Simulation summary

tetragonal Sc₂AgAl₈ in P4/mmm by r2SCAN => distance between the nearest silver and aluminum atoms 2.59 Å, first-neighbor distance r(Al–Al) 2.84 Å, distance between the nearest scandium and aluminum atoms 2.88 Å
monoclinic Zr₄Rh₅Ir in C2/m by r2SCAN => distance between the nearest zirconium and rhodium atoms 2.67 Å, distance between the nearest zirconium and iridium atoms 2.73 Å
Cr2Ni9Rh in P4/mmm by r2SCAN => distance between the nearest chromium and nickel atoms 2.49 Å, first-neighbor distance r(Ni–Ni) 2.51 Å, distance between the nearest nickel and rhodium atoms 2.51 Å
monoclinic C₅H₅AgN₂O₂ in P2₁/c by r2SCAN+rVV10 => distance between the nearest carbon and hydrogen atoms 1.08 Å, distance between the nearest carbon and oxygen atoms 1.26 Å, distance between the nearest carbon and nitrogen atoms 1.32 Å, distance between the nearest silver and nitrogen atoms 2.14 Å
orthorhombic Ca₂Pd₉Sn₃ in Cmcm by r2SCAN => distance between the nearest palladium and tin atoms 2.58 Å, distance between the nearest calcium and palladium atoms 3.07 Å
rhombohedral Li₇Ba₂ in R-3m by r2SCAN => first-neighbor distance r(Li–Li) 3.06 Å, distance between the nearest lithium and barium atoms 3.81 Å
monoclinic KLiZn₂Br₆ in C2/c by r2SCAN+rVV10 => distance between the nearest zinc and bromine atoms 2.38 Å, distance between the nearest lithium and bromine atoms 2.48 Å, distance between the nearest potassium and bromine atoms 3.12 Å
tetragonal Ni₂Rh₄IrPt in P4/mmm by r2SCAN => distance between the nearest nickel and rhodium atoms 2.64 Å, distance between the nearest rhodium and iridium atoms 2.64 Å, distance between the nearest nickel and platinum atoms 2.66 Å
Li2SO4 in Cmcm by r2SCAN => distance between the nearest sulfur and oxygen atoms 1.47 Å, distance between the nearest lithium and oxygen atoms 1.96 Å
rhombohedral CoNiRhIr in R3m by r2SCAN => distance between the nearest cobalt and nickel atoms 2.45 Å, distance between the nearest cobalt and iridium atoms 2.57 Å, distance between the nearest nickel and rhodium atoms 2.58 Å
tetragonal NiPt₄Cu in P4/mmm by r2SCAN => distance between the nearest nickel and platinum atoms 2.60 Å, distance between the nearest platinum and copper atoms 2.64 Å
Li2MnNpS4 in P2/m by r2SCAN => distance between the nearest manganese and sulfur atoms 2.61 Å, distance between the nearest lithium and sulfur atoms 2.63 Å, distance between the nearest neptunium and sulfur atoms 2.64 Å
monoclinic Ti₄Nb₂C₃P₃ in C2/c by r2SCAN => distance between the nearest titanium and carbon atoms 2.16 Å, distance between the nearest niobium and carbon atoms 2.19 Å, distance between the nearest titanium and phosphorus atoms 2.50 Å
monoclinic HfTiNi₂Sn₂ in Pm by r2SCAN => distance between the nearest nickel and tin atoms 2.53 Å, distance between the nearest titanium and nickel atoms 2.55 Å, distance between the nearest hafnium and nickel atoms 2.61 Å
tetragonal Ba₂Ag₄AuGa₃ in P-4m2 by r2SCAN => distance between the nearest silver and gallium atoms 2.65 Å, distance between the nearest silver and gold atoms 2.78 Å, distance between the nearest barium and gold atoms 3.49 Å
orthorhombic Fr₂LiBr₃ in Cmcm by r2SCAN+rVV10 => distance between the nearest lithium and bromine atoms 2.52 Å, distance between the nearest francium and bromine atoms 3.67 Å
tetragonal TiCo₈ in I4/mmm by r2SCAN => first-neighbor distance r(Co–Co) 2.41 Å, distance between the nearest titanium and cobalt atoms 2.56 Å
cubic Ni₅AuTe₈ in F-43m by r2SCAN => distance between the nearest nickel and tellurium atoms 2.51 Å, distance between the nearest gold and tellurium atoms 2.64 Å
orthorhombic Fr₂Rh₃O₄ in Fmmm by r2SCAN => distance between the nearest rhodium and oxygen atoms 2.03 Å, distance between the nearest francium and oxygen atoms 3.26 Å
Eu2VMoO6 in P-1 by r2SCAN+U => distance between the nearest vanadium and oxygen atoms 1.96 Å, distance between the nearest molybdenum and oxygen atoms 2.00 Å, distance between the nearest europium and oxygen atoms 2.40 Å
orthorhombic Ce₃ReN₆ in Cmc2₁ by r2SCAN => distance between the nearest rhenium and nitrogen atoms 1.81 Å, distance between the nearest cerium and nitrogen atoms 2.25 Å
Sc2Fe3Co in R-3m by r2SCAN => distance between the nearest iron and cobalt atoms 2.47 Å, distance between the nearest scandium and iron atoms 2.89 Å
monoclinic Cu₂Ag₅ in C2/m by r2SCAN => first-neighbor distance r(Cu–Cu) 2.47 Å, distance between the nearest copper and silver atoms 2.67 Å, first-neighbor distance r(Ag–Ag) 2.86 Å
monoclinic Pd₆Pt₂Sn in C2/m by r2SCAN => first-neighbor distance r(Pt–Pt) 2.74 Å, distance between the nearest palladium and platinum atoms 2.76 Å, distance between the nearest palladium and tin atoms 2.77 Å
monoclinic Sr₂Co₂Ge₂N in C2/m by r2SCAN => distance between the nearest cobalt and nitrogen atoms 1.77 Å, distance between the nearest cobalt and germanium atoms 2.36 Å, distance between the nearest strontium and nitrogen atoms 2.73 Å
C10H14O3Se in P-1 by r2SCAN+rVV10 => distance between the nearest carbon and hydrogen atoms 1.09 Å, distance between the nearest carbon and oxygen atoms 1.22 Å, distance between the nearest carbon and selenium atoms 2.01 Å
tetragonal CaCoGe₃ in I4mm by r2SCAN => distance between the nearest cobalt and germanium atoms 2.24 Å, distance between the nearest calcium and germanium atoms 3.10 Å
rhombohedral Y₉Al₅S₂₁ in R3 by r2SCAN => distance between the nearest aluminum and sulfur atoms 2.23 Å, distance between the nearest yttrium and sulfur atoms 2.72 Å
monoclinic Ca₅GaBi₆ in C2/m by r2SCAN+rVV10 => distance between the nearest calcium and bismuth atoms 3.24 Å, distance between the nearest calcium and gallium atoms 3.38 Å
Ti8NbMo2 in C2/m by r2SCAN => distance between the nearest titanium and molybdenum atoms 2.58 Å, distance between the nearest titanium and niobium atoms 2.66 Å
orthorhombic FeBON in Pmc2₁ by r2SCAN => distance between the nearest boron and oxygen atoms 1.49 Å, distance between the nearest boron and nitrogen atoms 1.56 Å, distance between the nearest iron and nitrogen atoms 1.99 Å
cubic Dy₃Au₃Sb₄ in I-43d by r2SCAN => distance between the nearest gold and antimony atoms 2.78 Å, distance between the nearest dysprosium and gold atoms 3.02 Å